Simulation summary

At the DFT-LDA level, a 2D slab of 3R-molybdenum diselenide (1 layer) shows an E_vac − E_CBM of 4.02 eV. At the PBEsol+D3(BJ) level, trigonal Al2InP3 (11-20) [P3m1, no. 156] (4.0 Å film) shows an E_vac − E_CBM of 3.60 eV. At the PBE+D3 level, corundum-type indium sulfide (10-11) (8.2 Å film) shows an E_vac − E_CBM of 5.30 eV. At the r2SCAN meta-GGA level, a 2D slab of germanium selenide (GeSe) shows an E_vac − E_CBM of 3.25 eV. At the PBE+D3(BJ) level, a 2D slab of monoclinic Ga2AlLi3S6 [C2, no. 5] (2 layers) shows an E_vac − E_CBM of 4.50 eV. At the HSE06@PBE level, a 2D slab of orthorhombic SnGeSe2 [Pmc2_1, no. 26] (3 layers) (remark: doubtful) shows an E_vac − E_CBM of 4.00 eV. At the PBE+D3 level, monoclinic AlGaLi2O4 (010) [C2/m, no. 12] (4.3 Å film) shows an E_vac − E_CBM of 3.24 eV. According to DFT-LDA, a 2D slab of monoclinic WSSe [Cm, no. 8] (3 layers) (remark: doubtful) has an E_vac − E_CBM of 4.23 eV. According to r2SCAN+rVV10, a 2D slab of rhombohedral GeSb2Se4 [R3m, no. 160] (1 layer) (remark: doubtful) has an E_vac − E_CBM of 4.71 eV. According to r2SCAN meta-GGA, rhombohedral SnGe3 (11-20) [R3m, no. 160] (12.7 Å film, hydrogen-capped) has an E_vac − E_CBM of 4.05 eV. According to DFT (PBEsol), trigonal ZnMgO2 (11-20) [P3m1, no. 156] (4.9 Å film) has an E_vac − E_CBM of 3.46 eV. According to r2SCAN meta-GGA, rock-salt silver chloride (001) (16.3 Å film) has an E_vac − E_CBM of 4.17 eV. Experiment gives AgCl (Fm-3m) an electron affinity of 3 eV. According to PBE+D3(BJ), a 2D slab of monoclinic HgCdBr4 [C2/m, no. 12] (2 layers) has an E_vac − E_CBM of 4.92 eV. At the r2SCAN meta-GGA level, the (100) surface of K3AuGe4 [Pmmn] (6.6 Å film) shows an E_vac − E_CBM of 1.81 eV. At the DFT (PBE) level, tetragonal LuLi2Cl5 (100) [I4/m, no. 87] (4.0 Å film) shows an E_vac − E_CBM of 4.69 eV. At the HSE06@PBE level, monoclinic Y2LiNaSe4 (010) [C2/m, no. 12] (6.1 Å film) shows an E_vac − E_CBM of 2.67 eV. At the DFT (PBE) level, the (11-20) surface of Cd2Hg2ZnTe5 [R3m] (6.9 Å film) shows an E_vac − E_CBM of 4.04 eV. According to r2SCAN meta-GGA, rhombohedral Ca2PI (11-20) [R-3m, no. 166] (8.6 Å film) has an E_vac − E_CBM of 2.05 eV. According to r2SCAN meta-GGA, tetragonal SnGeO4 (001) [P-42_1m, no. 113] (6.1 Å film) has an E_vac − E_CBM of 6.38 eV. At the DFT (PBE) level, the (10-10) surface of Al6SbP2As3 [P31m] (6.0 Å film) shows an E_vac − E_CBM of 4.43 eV. At the SCAN level, rhombohedral GaInPAs (11-20) [R3m, no. 160] (4.1 Å film) shows an E_vac − E_CBM of 3.62 eV. According to HSE06@PBE, a sheet of WMoS2Se2 [Pm] (3 layers) has an E_vac − E_CBM of 3.74 eV. At the HSE06@PBE level, the (10-10) surface of wurtzite AlP [P63mc] (13.5 Å film) shows an E_vac − E_CBM of 3.63 eV. According to DFT (PBE), the (110) surface plane of hieratite (potassium hexafluorosilicate) (8.6 Å film) has an E_vac − E_CBM of 1.57 eV. According to PW91, double perovskite MoCaBa2O6 (110) (5.9 Å film) has an E_vac − E_CBM of 1.99 eV. According to DFT-LDA, the (110) surface plane of tetragonal germanium diselenide (GeSe2) [I-42d, no. 122] (6.4 Å film) has an E_vac − E_CBM of 4.50 eV. According to DFT (PBEsol), hexagonal AlSr3N3 (0001) [P6_3/m, no. 176] (13.3 Å film) has an E_vac − E_CBM of 2.87 eV. According to r2SCAN meta-GGA, the (001) surface plane of tetragonal sodium tetrathiostannate (Na4SnS4) [P-42_1c, no. 114] (10.4 Å film) has an E_vac − E_CBM of 3.56 eV. At the DFT-LDA level, a 2D slab of BiSbI2Br4 shows an E_vac − E_CBM of 4.21 eV. At the r2SCAN+rVV10 level, a sheet of HfZrSe3Te [Pm] (1 layer) shows an E_vac − E_CBM of 5.02 eV. According to DFT (PBEsol), the (100) surface of Lu4S5O [C2] (4.9 Å film) has an E_vac − E_CBM of 3.29 eV. At the DFT-LDA level, a sheet of 3R-MoS2 [R3m] (2 layers) (remark: doubtful) shows an E_vac − E_CBM of 4.32 eV. Experiment gives MoS2 (P63/mmc) an electron affinity of 4 eV.